First-principles data

gas-phase dissociative ionization e⁻ + Si(NMe2)(OEt) → Si(NMe2) + OEt⁺ (rearranged) + 2 e⁻ by r2SCAN-D4//ωB97X-D3(BJ) (remark: not checked against measurements) → 0 K thermochemical threshold energy 10.72 eV
amorphous In-Zn oxide (In:Zn = 5:1), In atom (neighbours O at 2.10, 2.13, 2.25, 2.32 and 2.38 Å; nearest metal In at 3.32 Å; 4.0 Å from the defect) at an O vacancy (charge +2; the missing O was bonded to 4 In; nearest metals In at 2.1 Å, In at 2.2 Å, In at 2.3 Å, In at 2.3 Å and In at 3.4 Å) by r2SCAN (remark: such values missed their lab check, which had only other elements; a learned potential made the glass; includes a lasting rearrangement of the glass) → C_Q (e²qQ/h) of ¹¹⁵In -234 MHz, quadrupole asymmetry parameter η 0.61
H<sub>3</sub>PO<sub>4</sub>-promoted aqueous-phase hydrolysis of the Si-O linkage in the Si(OSiH<sub>3</sub>)<sub>2</sub>F-OSiH<sub>3</sub> cluster representing SiO<sub>2</sub>, 3 further explicit waters, etchant at 1 mol/L, associative path by PBE0-D3(BJ)/SMD//B3LYP-D4 (remark: this method missed its lab check; in ωB97M-V/SMD it lies below a neighboring minimum, so is no barrier from that side) → Gibbs energy ΔG of transition state 2 (transfer of hydrogen) relative to the infinitely separated reactants at 25 °C 52.6 kJ/mol, free energy of the H-transfer transition state TS3 relative to the isolated reactants at 25 °C 53.8 kJ/mol, ΔG(isolated reactants → Si–O cleavage TS4) at 25 °C 57.6 kJ/mol
Mo(PF<sub>3</sub>) + PF<sub>3</sub> dissociation channel of the isolated Mo(PF<sub>3</sub>)<sub>2</sub> molecule by r2SCAN-D4//ωB97X-D3(BJ) (remark: not checked against measurements; a ground state's spin is unsure) → bond dissociation energy (BDE) at 0 K 1.64 eV
regular Hf-O bond near the a-HfO<sub>2</sub>/a-InGaZn<sub>4</sub>O<sub>7</sub> interface, 0.9 Å into the amorphous HfO2 from interface 1, total charge 0, reaction: Hf-O + H2 → Hf-H + H-O by RPBE + transition-state theory with a kT/h prefactor (remark: one path at one site in one model; not checked against measurements) → common logarithm of the zero-point-corrected back-reaction rate in s⁻¹ at 125 °C 4.0, common logarithm of the zero-point-corrected back-reaction rate in s⁻¹ at 400 °C 7.9
amorphous mixed oxide of indium, gallium and zinc in the atomic proportions 5:1:3, O atom (neighbours In at 2.10 Å (which has 5 O), In at 2.12 Å (6 O), Zn at 2.13 Å (5 O), In at 2.14 Å (6 O)), defect-free, quenched sample 4, 1 eV broadening, energy scale calibrated to ZnO's measured peak by r2SCAN with a full core hole (remark: not checked against measurements; a learned potential made the glass) → O K-edge absorption cross section at the 1st of 2 peaks 1.10 Mb, maximum cross-section σ<sub>max</sub> of O K-edge absorption peak 2 of 2 0.83 Mb
6-atom aluminum nucleus on the clean monoclinic HfO<sub>2</sub>(-111) surface, lowest form found, unreacted with the surface by rev-vdW-DF2 (remark: the same calculation in r2SCAN+rVV10 missed its lab check; rests on an intact structure that is metastable against reacting with the surface) → energy gain per atom on clustering of isolated adatoms (positive if clustering is favorable) 0.59 eV, adatom detachment energy (one atom, final state an isolated adatom) 1.05 eV
Cu<sub>2</sub>O(100) slab with 5.6 bridge-bonded OH per nm² (native Cu oxide model), reaction O-H* + MoCp2H2 → O-MoH(C5H5)2* + H2 (MoCp2H2 = bis(cyclopentadienyl)dihydridomolybdenum), 1.43 nm² cell, gas at 10 Pa by transition-state theory on HSE06-D3(BJ)//r2SCAN+rVV10 (remark: r2SCAN+rVV10 missed its lab check on sticking probabilities; a higher saddle may lie on the way; an unconfirmed saddle; with estimated vibrations) → decadic logarithm of the rate coefficient in s⁻¹ for reaction out of the adsorbed state at 250 °C -13.9